First-principles data

Task: estimate the optB86b-vdW result for SnRuSr2O6 [I4/m, no. 87] (under uniaxial strain of +1% in the [001] direction).
Answer: average DOS within approximately ±0.2 eV of the Fermi level 0.513 states/eV per atom, degree of spin polarisation around EF -99.59 % and largest local spin magnetic moment μ_spin 1.387 μ_B

Q: What does DFT-PBEsol give for B2 NiAl [Pm-3m, no. 221] (ε_biax = +3% in the (111) plane)?
A: The average DOS within approximately ±0.2 eV of the Fermi level is 0.430 states/eV per atom, the average electron speed at the Fermi level is 7.135 10⁵ m/s, the total energy per atom referenced to zero strain is 23.69 meV atom⁻¹ and the mean in-plane normal stress in the tension-positive convention is 10.26 GPa.

Q: What does DFT-PBEsol give for IrTi3Si4 [Pm, no. 6] (under uniaxial strain of -2% in the [001] direction)?
A: The average DOS within approximately ±0.2 eV of the Fermi level is 0.545 states/eV per atom, the total energy per atom referenced to zero strain is 2.341 meV atom⁻¹ and the longitudinal stress in uniaxial tension (+) or compression (−) is -2.669 GPa.

Task: estimate the DFT-PBE result for Ni3Co3Fe2 [P4mm, no. 99].
Answer: average DOS within approximately ±0.2 eV of the Fermi level 0.766 states/eV per atom, degree of spin polarisation around EF -54.92 % and largest local spin magnetic moment μ_spin 2.682 μ_B

Task: estimate the revPBE result for SnTi3 [Pm-3m, no. 221].
Answer: average DOS within approximately ±0.2 eV of the Fermi level 1.420 states/eV per atom and average electron speed at the Fermi level 1.799 10⁵ m/s

Task: estimate the DFT (LDA) result for Ti2TaNbN4 [R3m] (+1.6% biaxial strain in the (0001) plane, other dimensions held).
Answer: average DOS within approximately ±0.2 eV of the Fermi level 0.447 states/eV per atom

Q: What does DFT-PBE give for AlCoNiTi [P4mm, no. 99] (keeping the TiRhCoAl lattice)?
A: The average DOS within approximately ±0.2 eV of the Fermi level is 0.729 states/eV per atom, the average electron speed at the Fermi level is 2.784 10⁵ m/s, the degree of spin polarisation around EF is 13.33 %, the largest local spin magnetic moment μ_spin is 0.864 μ_B, the free-carrier plasma energy averaged over all directions is 3.806 eV and the Drude plasma frequency for light polarized in the basal plane is 4.019 eV.

Q: What does DFT (r2SCAN) give for beta-NiAs2?
A: The average DOS within approximately ±0.2 eV of the Fermi level is 0.375 states/eV per atom.

Q: What does r2SCAN+rVV10 give for Ag2AuPd [Pmm2, no. 25] (remark: doubtful: the k-mesh, or the interpolation on it, may be too coarse)?
A: The average DOS within approximately ±0.2 eV of the Fermi level is 0.291 states/eV per atom and the average electron speed at the Fermi level is 9.661 10⁵ m/s.

Task: estimate the rev-vdW-DF2 result for a two-dimensional (2D) nanosheet of In2SnSe4.
Answer: average DOS within approximately ±0.2 eV of the Fermi level 0.272 states/eV per atom

Q: What does WC give for TaLaCd2N4 [I-4m2, no. 119]?
A: The average DOS within approximately ±0.2 eV of the Fermi level is 0.065 states/eV per atom.

Task: estimate the DFT-PBE result for Ni3Pt3Fe2 [P-4m2, no. 115] (ε_biax = -3% in the (001) plane).
Answer: average DOS within approximately ±0.2 eV of the Fermi level 0.809 states/eV per atom, degree of spin polarisation around EF -53.55 % and largest local spin magnetic moment μ_spin 3.103 μ_B

Task: estimate the DFT (r2SCAN) result for Al4Ni3Co [Im-3m, no. 229] (ε_biax = +1% in the (001) plane).
Answer: average DOS within approximately ±0.2 eV of the Fermi level 0.353 states/eV per atom, degree of spin polarisation around EF -14.94 % and largest local spin magnetic moment μ_spin 1.204 μ_B

Task: estimate the revPBE result for CoAl3 [P-6m2].
Answer: average DOS within approximately ±0.2 eV of the Fermi level 0.592 states/eV per atom, average electron speed at the Fermi level 3.955 10⁵ m/s, degree of spin polarisation around EF -12.20 % and largest local spin magnetic moment μ_spin 0.458 μ_B

Task: estimate the DFT-PBEsol result for ordered Sn1.5Ge0.5C [P3m1, no. 156].
Answer: average DOS within approximately ±0.2 eV of the Fermi level 0.265 states/eV per atom

Q: What does DFT-PBEsol give for MoZrTi2Si4 [Pmm2, no. 25]?
A: The average DOS within approximately ±0.2 eV of the Fermi level is 0.651 states/eV per atom.